ZnCd2F2Br4 (I4/mmm) by r²SCAN (remark: doubtful: it includes the strain energy of another functional's geometry) -> ΔE_mix vs. I4/mmm Cd3F2Br4 and I4/mmm Zn3F2Br4 21.23 meV per atom